First-principles data

We ran r2SCAN on HSE06 geometries on Ga-site Os in zinc-blende GaAs (#216) (charge 0, spin 1/2, about C3v symmetry, nucleus: As with 4 Ga at 2.45 Å, 6.12 Å from the atom with the most spin, mean of 3 alike) (remark: sensitive to the k-mesh; the isotropic part lacks core polarization; in a test radical the isotropic part was over 25% off the all-electron value) and found that its isotropic ⁷⁵As hyperfine coupling a is 57.0 MHz and its axial ⁷⁵As hyperfine coupling b (A∥ = a + 2b) is 2.61 MHz.